an As dangling bond (back-bonds to one As, one Ga and one In) near Al2O3 on In0.5Ga0.5As(001) with an As-terminated surface (0.9 Å into the In0.5Ga0.5As from interface 1, the upper As-terminated (001) face of In0.5Ga0.5As against Al2O3) was studied in HSE06 (remark: one site in one model; shallow levels aren't counted; the carrier is trapped on other atoms nearby), where its stable defect charge at E_F − E_V = 0, with E_V that of In0.5Ga0.5As equals 0.00 e and its thermodynamically stable charge state at E_F = E_CBM in In0.5Ga0.5As equals -1 e.